Calculated properties

- Ba2ThAg2Se5 (C2/m): PET-MAD-S 1.6 (machine-learned potential) atomic volume 29.2 Å^3/atom
- Ba2Au5Ga (I4mm): DFT-PBEsol atomic volume 26.0 Å^3/atom
- H6 Sn1 Sr1 (R-3, #148): DFT-r2SCAN atomic volume 11.4 Å^3/atom
- Ga1 Mn2 (I4/mmm, #139): DFT-PBEsol atomic volume 11.3 Å^3/atom
- Pb1 Se12 Sr3 Zr4 (Pm, #6): SevenNet-l3i5 (machine-learned potential) atomic volume 26.7 Å^3/atom
- GeSiCSn (Pmm2): DFT-r2SCAN atomic volume 18.4 Å^3/atom
- Ag1 Ba1 Sb1 Se3 (P2₁/m, #11): DFT (LDA) atomic volume 26.2 Å^3/atom
- SbSeCl (P21/m): r2SCAN+D3(BJ) (remark: doubtful: it relaxed to a cell whose proportions differ from the given one's by over 8%) atomic volume 28.4 Å^3/atom
- Ag16 Bi3 Ca4 Sb1 (P-43m, #215): DFT-PBEsol atomic volume 20.6 Å^3/atom
- ordered Al₀.₇₅Ga₀.₂₅As (P-43m, #215): DFT-r2SCAN atomic volume 22.8 Å^3/atom
- Ag3 Cu1 (P4/mmm, #123): WC atomic volume 15.5 Å^3/atom
- Cu1 Sr2 (C2/m, #12): DFT-PBEsol atomic volume 36.1 Å^3/atom